Simulation summary

## Si27C18O45H54 model of organosilicate glass (SiCOH) with a methyl-to-silicon ratio of 2:3, one H2O molecule, at one cell's bottleneck, in a ring of 7 Si and 7 O atoms, centred 2.22 Å from the nearest atom of the undisturbed glass, closest contact H to H 1.95 Å, at the transition state
r²SCAN+rVV10 results
remark: the glass is a bond-switching model; a lower path may be missing
net Bader charge on the molecule: -0.03 e
maximum bond length in the molecule: 0.965 Å
largest atomic displacement u_max (glass atoms only): 0.51 Å
E_strain (glass): 0.32 eV

## bare a-InGaZnO4, surface Zn atom (bonded to 3 O, and to N of the adsorbate; 1.2 Å below the adsorbate-free surface's top heavy atom) beside reacted Ti(NMe2)4 (split into C6H18N3Ti (on O and Zn) and C2H6N (on Ga)), coverage = 0.86/nm2
HSE06 ΔSCF on r²SCAN+rVV10 geometries results
remark: its lab check passed, but had no case like this; one small patch, and a learned potential made the glass; its calibration, in a metal, may not carry over; other products may be lower
EB(Zn 2p3/2) (adsorbate-free surface E_vac = 0, calibrated to one experimental line): 1027.61 eV

## diamond cubic elemental silicon, interstitial Co atom, charge +1, spin 1, about Td symmetry, nucleus: Co with 10 Si at 2.42 to 2.74 Å, part of the defect and with the most spin
HSE results
remark: transition-metal guests' couplings missed their lab check; the orbital term is left out, and may be large
⁵⁹Co isotropic hyperfine parameter a: -123 MHz
axial part (A∥ − A_iso)/2 of the ⁵⁹Co hyperfine coupling: 0.00 MHz

## solution-phase equilibrium [TaF(OH)5]⁻ ⇄ [TaOF(OH)4]²⁻ + H⁺ (solvent: water)
ωB97M-V/SMD//B3LYP-D4 with no outer waters and a literature proton hydration energy results
remark: this method missed its lab check; the method's mean absolute error on like measurements is 4.1 log units
ionisation constant pKa at 25 °C: 11.3
standard reaction free energy ΔG° at 25 °C: 64.7 kJ/mol